DFT results

HSE06 predicts that a neutral Ag-on-Ga antisite in Sr2AgGa (P4/mmm) (32-atom cell, from the pure elements) (remark: doubtful: it includes the strain energy of another functional's geometry) has a formation energy of 0.10 eV.
HSEsol predicts that the (100) facet of Zn3BeSe4 (I-42m, tetragonal) (5.5 Å slab) has an ionization potential of 6.36 eV.
r2SCAN predicts that Zn3CdSe3Te (P3m1, trigonal) has a volume of 25.6 Å³ per atom.
MACE-MPA-0 (machine-learned potential) gives Ag7Cu3 (P4/mmm) a volume of 16.2 Å³ per atom.
PBEsol gives TaZrSi2C4 (P1, triclinic) a density of states within about 0.4 eV of the Fermi level of 0.253 states/eV per atom and an energy of mixing from TaSiC2 and ZrSiC2 in the Cm structure of -9.998 meV/atom.
r2SCAN predicts that the (101) facet of CuHf4P (P4/mcc, tetragonal) (4.0 Å slab) has a surface energy of 1.89 J/m².
PBEsol gives Si substituting for B (5-fold site) in CsB3H8 (Cmcm) (1 in 18) a computed widest gap near the Fermi level of 3.087 eV and a computed gap between filled and empty levels of 0.536 eV.
HSE06 predicts that SnInCuSe4 (I-4, tetragonal) has a formation energy of -0.51 eV per atom.
r2SCAN+SOC gives the (11-20) facet of AgAuMgSr (R3m, rhombohedral) (14.0 Å slab) a density of states within about 0.2 eV of the Fermi level of 0.450 states/eV per atom.
r2SCAN gives neutral Pt_i in BiPtBaO6 (P312, trigonal) (calculated in a cell of 27 atoms) a largest shift of a host atom of 0.316 Å.
r2SCAN gives neutral V_Mn (6-fold site) in RhMn2Se4 (P1, triclinic) (calculated in a cell of 35 atoms) a mean outward shift of the defect site's first shell of neighbours of 0.007 Å and a largest shift of a host atom of 0.110 Å.
r2SCAN predicts that Pd_Ca (10-fold site) in Ca3SiO (Imma, orthorhombic) (1 out of 18) has a substitution energy of 1.91 eV.
LDA predicts that a freestanding sheet of PtSn2NbS8 (P2/m, monoclinic) (1-layer) (remark: doubtful) has a work function of 5.92 eV.
r2SCAN predicts that a (001) surface slab of Nb2HfGe (approximately 8 Å thick, indexed in the ordered unit cell, with V on the outermost Nb sites) has a density of states within about 0.2 eV of the Fermi level of 0.941 states/eV per atom.
PET-MAD-S 1.6 (machine-learned potential) predicts that a neutral Te vacancy (site 1 of 8) in HfPtPd2Te8 (P3m1) (36-atom cell, from the pure elements) has a formation energy of 1.01 eV.
HSE06 predicts that the (001) facet of CuMg2As2O8 (P-1, triclinic) (18.6 Å slab) has a largest spin moment on one atom of 0.769 μB.